Within optB88-vdW//r2SCAN+rVV10, the reaction MoCl5 → MoCl4* + Cl* at a full inhibitor layer of (dimethylamino)trimethylsilane (bound by SiMe3(NMe2) + F* → C2H6N* + SiC3H9F; 2.5 per nm²) on a-HfO2 surface covered with fluorine at 6.7 atoms/nm² (1.19 nm² cell) (remark: not checked against measurements; one patch of a glass that a learned potential made; the slab has a lower form) is found to have a TS energy relative to separated reactants of -0.18 eV, a barrier height measured from the adsorbed state of 0.89 eV and a transition-state energy difference between the inhibited and uninhibited surfaces (inhibited − uninhibited, each at its best site) of 1.31 eV. The reaction [C3H3N2]* + Ru(EtCp)2 → EtCp* + [C3H3N2]Ru(EtCp)* (Ru(EtCp)2 = bis(ethylcyclopentadienyl)ruthenium) at a full inhibitor layer of imidazole (bound by imidazole → C3H3N2* + ½ H2; 3.9 per nm²) on pristine (100) surface of TiN (1.78 nm² cell, gas at 10 Pa) was studied in transition-state theory on r2SCAN+rVV10 (remark: not checked against measurements; from a constrained structure, not a true saddle; other bonds change too; with estimated vibrations), where its Arrhenius activation energy at 250 °C, relative to the adsorbed state equals 1.58 eV, its lg(A/s⁻¹) for the forward reaction of the adsorbed reactant, T = 250 °C equals 13.5, its common logarithm of the forward reaction rate coefficient (per second, from the adsorbed state) at 250 °C equals -1.8, its base-10 logarithm of the reverse rate coefficient in s⁻¹ at 250 °C equals 0.8 and its log10 of the one-way (forward) rate per site in s⁻¹ at 250 °C, with no reverse reaction equals -8.3. Within transition-state theory on r2SCAN+rVV10, TiBr4 adsorbed on a full inhibitor layer of (dimethylamino)trimethylsilane (bound by SiMe3(NMe2) + H* → SiC3H9* + C2H7N; 2.8 per nm²), less one molecule per cell, on amorphous SiO2 with 4.1 OH per 100 Å² of surface (1.45 nm² cell, gas at 10 Pa) (remark: not checked against measurements; one patch of a glass that a learned potential made; the slab has a lower form; with estimated vibrations) is found to have a log10(equilibrium coverage) of the molecularly adsorbed species at 400 °C, as a fraction of sites and with reactions neglected of -10.1.